Computed values

crystal	space group	theory	result
Cl6Hg2LiRb	R-3	r²SCAN+rVV10	calculated energy band gap 3.0 eV
Y2Ag3MgSe6	C2/m	r2SCAN	product of resistivity and electron mean free path along the least favourable axis 168 ×10⁻¹⁶ Ω m²
K2PuTe4Ti	P2/m	r²SCAN+rVV10	effective mass of electrons along the crystallographic b axis 3.2 mₑ; effective electron mass in the a direction 3.6 mₑ
Cr3LiMn2O8	R3m	HSE06	calculated smallest direct band-gap energy Eg,dir 2.38 eV
AgCaF5	P-1	r2SCAN	density ρ 3.56 g/cm3
CsCuO2Rb2	Pnnm	r²SCAN+rVV10	energy above hull (E_hull) 15 meV/atom; cohesive energy (E_coh) 3.21 eV per atom; density ρ 4.62 g/cm3
La4Bi2Te	I-42d	r²SCAN+rVV10	reflectance trough wavelength 620 nm; reflectivity at the dip wavelength 23 %
InSeY2	R-3m	r²SCAN+rVV10	volume per atom 26 Å3/atom
Bi3K3NpS8	R-3m	r²SCAN+rVV10 shifted to the HSE06 gap	no(589 nm) 2.75; index of refraction along c at a wavelength of 589 nm 2.42
CrRhPt2	P4/mmm	r2SCAN	volume magnetization μ0M 0.48 T; degree of spin polarisation at the Fermi energy 39 %
As2CuGd2O2Zn	P-4m2	r2SCAN	average Bader volume per Gd atom 15.8 Å³; average Bader volume per Cu atom 14.0 Å³; average Bader volume per Zn atom 13.3 Å³; average Bader volume per As atom 26.6 Å³; average Bader volume per O atom 12.5 Å³
RaCoCm2S5	I4/mcm	r2SCAN	m* of holes parallel to the (001) plane 0.72 mₑ; hole effective mass along the c axis 1.3 mₑ
Ag2ScY	Fm-3m	r2SCAN	CIE L* 73; a* (CIELAB colour) 0.00; CIE b* 24; colour coordinate C* (CIELAB) 24
ThZnAsN	R-3m	r2SCAN	volume per atom 19 Å3/atom
CuAg2Al6	Immm	r2SCAN	number of 3d electrons per copper atom in filled states 9.7; band center ε_3d − EF of occupied Cu states -4.35 eV; number of 4d electrons per silver atom in filled states 9.6; band center ε_4d − EF of occupied Ag states -6.46 eV; number of 3p electrons per aluminum atom in filled states 2.2; band center ε_3p − EF of occupied Al states -3.49 eV
ErCrO4	I41/a	r²SCAN+U	average Bader volume per Er atom 12.1 Å³; average Bader volume per Cr atom 7.1 Å³; average Bader volume per O atom 12.3 Å³